Calculated properties

- hydroxylated α-Al₂O₃(0001) with a bridging OH density of 15.3 nm⁻², loss peak (mostly the O-H stretch of OH bonded to two Al; the lower in wavenumber of 2 such) in the infrared difference spectrum (after less before, reacting groups only, field normal to the surface, 20 cm-1 line width) of the step O-H* + HfI4 → O-HfI3* + HI, 1.4 nm² cell: r2SCAN+rVV10 (remark: not checked against measurements; the product may have lower forms) integrated IR intensity of a single line as high as the loss peak, per cell 18 km/mol
- (101) surface of α-cristobalite SiO₂ with 4.9 Q³ silanols/nm², loss peak (mostly the O-H stretch of OH bonded to Si) in the infrared difference spectrum (after less before, reacting groups only, field normal to the surface, 20 cm-1 line width) of the step O-H* + Hf(OMe)4 → O-Hf(OMe)3* + MeOH, 1.6 nm² cell: r2SCAN+rVV10 (remark: not checked against measurements; the product may have lower forms) integrated IR intensity of a single line as high as the loss peak, per cell 12 km/mol
- hydroxylated m-ZrO₂(1̄11) with 4.5 bridging OH/nm², loss peak (mostly the O-H stretch of OH bonded to two Zr; the higher in wavenumber of 2 such) in the infrared difference spectrum (after less before, reacting groups only, field normal to the surface, 20 cm-1 line width) of the step O-H* + HfCl4 → O-HfCl3* + HCl, 1.3 nm² cell: r2SCAN+rVV10 (remark: not checked against measurements; the product may have lower forms) integrated IR intensity of a single line as high as the loss peak, per cell 20 km/mol
- hydroxyl-terminated monoclinic HfO₂(1̄11) with 2.3 terminal and 2.3 bridged OH per nm², loss peak (mostly the O-H stretch of OH bonded to Hf) in the infrared difference spectrum (after less before, reacting groups only, field normal to the surface, 20 cm-1 line width) of the step O-H* + SiMe3Cl → O-SiMe3* + HCl, 1.3 nm² cell: r2SCAN+rVV10 (remark: not checked against measurements; the product may have lower forms) integrated IR intensity of a single line as high as the loss peak, per cell 13 km/mol
- 2×1-reconstructed (100) face of silicon with each row consisting of identically oriented NH₂–Si–Si–H dimers, loss peak (mostly the symmetric N-H stretch of NH2 bonded to Si) in the infrared difference spectrum (after less before, reacting groups only, field normal to the surface, 20 cm-1 line width) of the step N-H* + SiMe3(NMe2) → N-SiMe3* + HNMe2, 1.2 nm² cell: r2SCAN+rVV10 (remark: not checked against measurements; this method's intensities are noisy on Si and Ge, and weak ones by twofold or more; the product may have lower forms) integrated IR intensity of a single line as high as the loss peak, per cell 8.9 km/mol
- β-Si₃N₄(0001) with surface densities of 6.0 nm⁻² for NH₂ and 6.0 nm⁻² for NH, loss peak (mostly the antisymmetric N-H stretch of weakly hydrogen-bonded NH2 bonded to Si) in the infrared difference spectrum (after less before, reacting groups only, field normal to the surface, 20 cm-1 line width) of the step N-H* + Hf(NMe2)4 → N-Hf(NMe2)3* + HNMe2, 1.5 nm² cell: r2SCAN+rVV10 (remark: not checked against measurements; the product may have lower forms) integrated IR intensity of a single line as high as the loss peak, per cell 18 km/mol
- (2×1)-reconstructed Ge(100) surface with each dimer atom capped by a single H, loss peak (mostly the Ge-H stretch of GeH bonded to three Ge) in the infrared difference spectrum (after less before, reacting groups only, field normal to the surface, 20 cm-1 line width) of the step Ge-H* + SiMe3(NMe2) → Ge-SiMe3* + HNMe2, 1.3 nm² cell: r2SCAN+rVV10 (remark: not checked against measurements; this method's intensities are noisy on Si and Ge, and weak ones by twofold or more; the product may have lower forms) integrated IR intensity of a single line as high as the loss peak, per cell 28 km/mol
- hydroxylated bixbyite In2O3(111), with 3.4 bridging OH per nm², loss peak (mostly the O-H stretch of OH bonded to two In) in the infrared difference spectrum (after less before, reacting groups only, field normal to the surface, 20 cm-1 line width) of the step O-H* + MoO2Cl2 → O-MoO2Cl* + HCl, 1.8 nm² cell: r2SCAN+rVV10 (remark: not checked against measurements; the product may have lower forms) integrated IR intensity of a single line as high as the loss peak, per cell 8.6 km/mol
- bare ruthenium (0001) substrate, loss peak (mostly the C-H stretch of CH3 bonded to Ru and Si; the higher in wavenumber of 2 such) in the infrared difference spectrum (after less before, reacting groups only, field normal to the surface, 20 cm-1 line width) of the step Cl* + SiMe3* → SiMe3Cl (earlier: SiMe3Cl dissociates at its bond to Cl), 1.0 nm² cell: r2SCAN+rVV10 (remark: not checked against measurements; the product may have lower forms) integrated IR intensity of a single line as high as the loss peak, per cell 3.5 km/mol
- otherwise H-covered 4H-SiC(11-20), loss peak (mostly the Si-H stretch of SiH bonded to three C; the lower in wavenumber of 2 such) in the infrared difference spectrum (after less before, reacting groups only, field normal to the surface, 20 cm-1 line width) of the step SiH4(g) → SiH3* + H* (at two bonded surface atoms (bare Si and bare C)), 1.1 nm² cell: r2SCAN+rVV10 (remark: not checked against measurements; the product may have lower forms) integrated IR intensity of a single line as high as the loss peak, per cell 28 km/mol